Calculated properties

Formula; Space group; Theory; Result
Ga₂RhNiLa; #129; r²SCAN; "mean Bader basin volume (La) 21.3 Å³; mean Bader basin volume (Ni) 15.6 Å³; mean Bader basin volume (Rh) 22.5 Å³; mean Bader basin volume (Ga) 15.8 Å³"
AuLa₃C; #12; r²SCAN; "mean Bader basin volume (La) 27.8 Å³; mean Bader basin volume (Au) 34.6 Å³; mean Bader basin volume (C) 18.6 Å³"
C4H8CdO6; P21/c; r2SCAN+rVV10; "mean Bader basin volume (Cd) 14.8 Å³; mean Bader basin volume (H) 3.6 Å³; mean Bader basin volume (C) 6.4 Å³; mean Bader basin volume (O) 16.2 Å³"
VLiNa₂O₄; #31; r²SCAN; "mean Bader basin volume (Na) 8.9 Å³; mean Bader basin volume (Li) 3.3 Å³; mean Bader basin volume (V) 7.6 Å³; mean Bader basin volume (O) 19.1 Å³"
InZn₄Ag₃; #51; r²SCAN; "mean Bader basin volume (Ag) 18.2 Å³; mean Bader basin volume (Zn) 14.4 Å³; mean Bader basin volume (In) 19.5 Å³"
Al₂Sc₂Ge₂C; #139; r²SCAN; "mean Bader basin volume (Sc) 11.3 Å³; mean Bader basin volume (Al) 5.7 Å³; mean Bader basin volume (Ge) 30.8 Å³; mean Bader basin volume (C) 17.1 Å³"
calcium zirconate (CaZrO₃); #161; r²SCAN; "mean Bader basin volume (Ca) 12.1 Å³; mean Bader basin volume (Zr) 10.2 Å³; mean Bader basin volume (O) 14.7 Å³"
In₅Rh₂Hf₄; #10; r²SCAN; "mean Bader basin volume (Hf) 15.7 Å³; mean Bader basin volume (Rh) 20.9 Å³; mean Bader basin volume (In) 24.8 Å³"
Ga₃CoHf₃Ge₂; #189; r²SCAN; "mean Bader basin volume (Hf) 14.9 Å³; mean Bader basin volume (Co) 14.2 Å³; mean Bader basin volume (Ga) 15.3 Å³; mean Bader basin volume (Ge) 21.8 Å³"
Sn₃Pd₄ScLa₂; #115; r²SCAN; "mean Bader basin volume (La) 23.9 Å³; mean Bader basin volume (Sc) 12.8 Å³; mean Bader basin volume (Pd) 24.1 Å³; mean Bader basin volume (Sn) 23.6 Å³"
PdCoNb; #63; r²SCAN; "mean Bader basin volume (Nb) 13.6 Å³; mean Bader basin volume (Co) 13.3 Å³; mean Bader basin volume (Pd) 16.4 Å³"
Ce5Y3N8; R-3m; r²SCAN; "mean Bader basin volume (Ce) 17.8 Å³; mean Bader basin volume (Y) 13.6 Å³; mean Bader basin volume (N) 15.3 Å³"
La₆Sb₃TeSe₂; #12; r2SCAN+rVV10; "mean Bader basin volume (La) 24.3 Å³; mean Bader basin volume (Sb) 43.3 Å³; mean Bader basin volume (Te) 41.8 Å³; mean Bader basin volume (Se) 35.6 Å³"
TlZr; #123; r²SCAN; "mean Bader basin volume (Zr) 18.1 Å³; mean Bader basin volume (Tl) 26.9 Å³"
In₁₃Mg₁₁; #65; r²SCAN; "mean Bader basin volume (Mg) 8.3 Å³; mean Bader basin volume (In) 35.5 Å³"
PtTi₆C₄; #63; r²SCAN; "mean Bader basin volume (Ti) 9.0 Å³; mean Bader basin volume (Pt) 25.4 Å³; mean Bader basin volume (C) 13.2 Å³"
rubidium tetrabromoaurate (RbAuBr₄); #14; r2SCAN+rVV10; "mean Bader basin volume (Rb) 28.3 Å³; mean Bader basin volume (Au) 23.4 Å³; mean Bader basin volume (Br) 35.9 Å³"
Cu₃LaSi₂; #12; r²SCAN; "mean Bader basin volume (La) 21.7 Å³; mean Bader basin volume (Cu) 13.5 Å³; mean Bader basin volume (Si) 17.9 Å³"
FeRbAs₂O₇; #2; r2SCAN+U; "mean Bader basin volume (Rb) 26.6 Å³; mean Bader basin volume (Fe) 7.5 Å³; mean Bader basin volume (As) 7.9 Å³; mean Bader basin volume (O) 16.0 Å³"
RuTa₂Si₂; #127; r²SCAN; "mean Bader basin volume (Ta) 14.5 Å³; mean Bader basin volume (Ru) 18.9 Å³; mean Bader basin volume (Si) 13.4 Å³"
Ga₉Pd₂Sr₃; #71; r²SCAN; "mean Bader basin volume (Sr) 18.1 Å³; mean Bader basin volume (Pd) 21.9 Å³; mean Bader basin volume (Ga) 20.4 Å³"
C₁₆H₁₀Cl₂N₂O₄; #14; r2SCAN+rVV10; "mean Bader basin volume (C) 9.4 Å³; mean Bader basin volume (H) 4.6 Å³; mean Bader basin volume (O) 17.1 Å³; mean Bader basin volume (N) 13.5 Å³; mean Bader basin volume (Cl) 27.5 Å³"
InScMgS₄; #74; r²SCAN; "mean Bader basin volume (Mg) 5.6 Å³; mean Bader basin volume (Sc) 10.1 Å³; mean Bader basin volume (In) 19.0 Å³; mean Bader basin volume (S) 29.6 Å³"
Ni₃PoO₆; #146; r2SCAN+U; "mean Bader basin volume (Ni) 8.9 Å³; mean Bader basin volume (Po) 12.3 Å³; mean Bader basin volume (O) 11.7 Å³"